Compound	Space group	System	Method	Calculated minimum direct band gap [eV]
LiSbSe2	R-3m	-	revPBE0	1.875
Sr2CuO2I	R-3m, no. 166	-1.6% (0001) biaxial strain	GW (G₀W₀@r2SCAN)	3.821